{"formula": "Cu2Yb", "sg": "Fd-3m", "xc": "DFT-r2SCAN", "net spin moment [μ_B/atom]": 0.0}
{"formula": "GeSb4S8", "sg": "F-43m", "xc": "DFT-r2SCAN", "net spin moment [μ_B/atom]": 0.0}
{"formula": "CaCdBeSO4F4", "sg": "I-4m2", "xc": "HSEsol", "net spin moment [μ_B/atom]": 0.0}
{"formula": "Zn7CdSe8", "sg": "F-43m", "xc": "DFT-r2SCAN", "net spin moment [μ_B/atom]": 0.0}
{"formula": "copper vanadium selenide", "sg": "I-42m", "xc": "DFT-r2SCAN", "net spin moment [μ_B/atom]": 0.0}
{"formula": "calcium superoxide", "sg": "I4_1/amd", "xc": "r2SCAN+rVV10", "remark": "the magnetic order is undecided", "net spin moment [μ_B/atom]": 0.4}
{"formula": "CdMg3Sc4Sb4Te4", "sg": "P4/mmm", "xc": "r2SCAN+rVV10", "net spin moment [μ_B/atom]": 0.0}
{"formula": "PtCo7", "sg": "Fm-3m", "xc": "DFT-r2SCAN", "net spin moment [μ_B/atom]": 1.7}